Simulation summary

With ωB97M-V/SMD//B3LYP-D4, we obtain for the first transition state in the aqueous cleavage of the Si-Si bond of Si(OH)3-SiH3 (a cluster model of silicon) by water (helped by ethylenediamine) (3 further explicit waters, etchant at 1 mol/L, associative path; at this point: Si-O forms and 2 H transfers) a Si-Si Wiberg bond order (bond to the leaving group) of 0.87, an intrinsic atomic orbital charge on the central Si of 1.51 e, an intrinsic atomic orbital charge on the leaving Si of 0.26 e and a Si-O Wiberg bond order (forming bond) of 0.36.
With ωB97M-V/SMD//B3LYP-D4, we obtain for the intermediate in the aqueous cleavage of the Si-Si bond of SiF3-SiH3 (a cluster model of silicon) by water (3 further explicit waters, in pure water, associative path; at this point: adduct) a Si-Si Wiberg bond order (bond to the leaving group) of 0.90, an intrinsic atomic orbital charge on the central Si of 1.63 e, an intrinsic atomic orbital charge on the leaving Si of 0.30 e and a Si-O Wiberg bond order (new bond) of 0.67.
With ωB97M-V/SMD//B3LYP-D4, we obtain for the first transition state in the aqueous oxidation of the Si-Si bond of Si(SiH3)2(OH)-SiH3 (a cluster model of silicon) by HO2⁻ (no further explicit waters, etchant at 1 mol/L, multistep oxidation; at this point: Si-O forms and H transfer) a Si-Si Wiberg bond order (bond to the leaving group) of 0.95, an intrinsic atomic orbital charge on the central Si of 0.55 e, an intrinsic atomic orbital charge on the leaving Si of 0.35 e and a Si-O Wiberg bond order (forming bond) of 0.06.
Calculations on the second transition state in the aqueous cleavage of the Si-Si bond of Si(OH)3-SiH3 (a cluster model of silicon) by NH3 (3 further explicit waters, etchant at 1 mol/L, associative path; at this point: Si-Si breaks) with ωB97M-V/SMD//B3LYP-D4 yield a Si-Si Wiberg bond order (bond to the leaving group) of 0.20, an intrinsic atomic orbital charge on the central Si of 1.86 e and an intrinsic atomic orbital charge on the leaving Si of -0.26 e.
With ωB97M-V/SMD//B3LYP-D4, we obtain for the second transition state in the aqueous cleavage of the Si-Si bond of SiH3-SiH3 (a cluster model of silicon) by HF2⁻ with NH4⁺ (3 further explicit waters, etchant at 1 mol/L, its parts already together, associative path; at this point: Si-Si breaks and H transfer) a Si-Si Wiberg bond order (bond to the leaving group) of 0.71, an intrinsic atomic orbital charge on the central Si of 0.74 e and an intrinsic atomic orbital charge on the leaving Si of 0.09 e.
Calculations on the first transition state in the aqueous cleavage of the Si-Si bond of SiH(OH)-SiH2 in the ring SiH(OH)(SiH2)3 (a cluster model of amorphous silicon) by F⁻ (3 further explicit waters, etchant at 1 mol/L, associative path; at this point: Si-F forms) with ωB97M-V/SMD//B3LYP-D4 yield a Si-Si Wiberg bond order (bond to the leaving group) of 0.93, an intrinsic atomic orbital charge on the central Si of 0.78 e, an intrinsic atomic orbital charge on the leaving Si of 0.15 e and a Si-F Wiberg bond order (forming bond) of 0.20.
Calculations on the second transition state in the aqueous cleavage of the Si-Si bond of SiH2(OH)-SiH2OH (a cluster model of silicon) by HF (3 further explicit waters, etchant at 1 mol/L, associative path; at this point: Si-Si breaks) with ωB97M-V/SMD//B3LYP-D4 yield a Si-Si Wiberg bond order (bond to the leaving group) of 0.14, an intrinsic atomic orbital charge on the central Si of 1.41 e and an intrinsic atomic orbital charge on the leaving Si of 0.17 e.
With ωB97M-V/SMD//B3LYP-D4, we obtain for the fourth transition state in the aqueous oxidation of the Si-Si bond of Si(SiH3)F2-SiH3 (a cluster model of silicon) by HO2⁻ (3 further explicit waters, etchant at 1 mol/L, multistep oxidation; at this point: Si-O forms, Si-Si breaks, O-O breaks and H transfer) a Si-Si Wiberg bond order (bond to the leaving group) of 0.65, an intrinsic atomic orbital charge on the central Si of 1.34 e and an intrinsic atomic orbital charge on the leaving Si of 0.25 e.
With ωB97M-V/SMD//B3LYP-D4, we obtain for the first transition state in the aqueous cleavage of the Si-Si bond of Si(OH)-Si at a corner of a ten-atom cage cut from silicon and capped with H, as on a (111) face (a cluster model of silicon) by F⁻ (3 further explicit waters, etchant at 1 mol/L, associative path; at this point: Si-F forms) a Si-Si Wiberg bond order (bond to the leaving group) of 0.93, an intrinsic atomic orbital charge on the central Si of 0.70 e, an intrinsic atomic orbital charge on the leaving Si of 0.18 e and a Si-F Wiberg bond order (forming bond) of 0.19.
Calculations on the first transition state in the aqueous cleavage of the Si-Si bond of SiH(GeH3)(SiH3)-SiH3 (a cluster model of SiGe) by OH⁻ (3 further explicit waters, etchant at 1 mol/L, associative path; at this point: Si-O forms) with ωB97M-V/SMD//B3LYP-D4 yield a Si-Si Wiberg bond order (bond to the leaving group) of 0.99, an intrinsic atomic orbital charge on the central Si of 0.20 e, an intrinsic atomic orbital charge on the leaving Si of 0.40 e and a Si-O Wiberg bond order (forming bond) of 0.14.
Calculations on the intermediate in the aqueous cleavage of the Si-Si bond of SiH(OH)2-SiH3 (a cluster model of silicon) by HF (3 further explicit waters, etchant at 1 mol/L, associative path; at this point: adduct) with ωB97M-V/SMD//B3LYP-D4 yield a Si-Si Wiberg bond order (bond to the leaving group) of 0.90, an intrinsic atomic orbital charge on the central Si of 1.28 e, an intrinsic atomic orbital charge on the leaving Si of 0.28 e and a Si-F Wiberg bond order (new bond) of 0.42.
Calculations on the first transition state in the aqueous cleavage of the Si-Si bond of Si(OH)3-SiH3 (a cluster model of silicon) by NH2O⁻ (3 further explicit waters, etchant at 1 mol/L, associative path; at this point: Si-O forms) with ωB97M-V/SMD//B3LYP-D4 yield a Si-Si Wiberg bond order (bond to the leaving group) of 0.87, an intrinsic atomic orbital charge on the central Si of 1.52 e, an intrinsic atomic orbital charge on the leaving Si of 0.27 e and a Si-O Wiberg bond order (forming bond) of 0.26.